Calculated properties

Calculations on O6Pt2Ti (Pnnm, orthorhombic) with r2SCAN meta-GGA yield an E_f of -1.51 eV atom⁻¹.
Calculations on SrScSi (P4/nmm) with DFT (PBEsol) yield an E_f of -0.51 eV atom⁻¹.
With r2SCAN+rVV10, we obtain for Cd3HgS4 (P-43m, cubic) an E_f of -0.64 eV atom⁻¹.
With r2SCAN meta-GGA, we obtain for lanthanum scandate (LaScO3) (P42mc, tetragonal) an E_f of -3.80 eV atom⁻¹.
With r2SCAN+rVV10, we obtain for Sb4Te3 (P-3m1, trigonal) an E_f of -0.07 eV atom⁻¹.
Calculations on Ra2Pb (Fm-3m) with HSE06 hybrid DFT yield an E_f of -0.48 eV atom⁻¹.
With r2SCAN meta-GGA, we obtain for CoFe2Ni (P2/m, monoclinic) an E_f of -0.12 eV atom⁻¹.
With r2SCANh, we obtain for AlMgNO (I41md, tetragonal) an E_f of -2.09 eV atom⁻¹.
With r2SCAN+rVV10, we obtain for BiCsSb (Fmmm, orthorhombic) an E_f of -0.30 eV atom⁻¹.
With r2SCAN meta-GGA, we obtain for Ti2NbB6 (C2/m) an E_f of -1.02 eV atom⁻¹.
With r2SCAN+rVV10, we obtain for BrI2Li2Rb (Pmn21, orthorhombic) an E_f of -1.56 eV atom⁻¹.
Calculations on PrRbSe4 (P4/nbm, tetragonal) with r2SCAN+rVV10 yield an E_f of -1.38 eV atom⁻¹.
Calculations on Ho3Ni2O9Ta (P21/c, monoclinic) with r2SCAN+U yield an E_f of -3.13 eV atom⁻¹.
With HSE06 hybrid DFT, we obtain for defect chalcopyrite Al2HgS4 an E_f of -0.97 eV atom⁻¹.
With r2SCAN+rVV10, we obtain for rock-salt cesium hydride (Fm-3m, cubic) an E_f of -0.29 eV atom⁻¹. Experimentally, it has a formation enthalpy of -0.281 eV/atom (rock-salt, 298 K).
Calculations on Ag2CdGeTe4 (I-4, tetragonal) with r2SCAN meta-GGA yield an E_f of -0.21 eV atom⁻¹.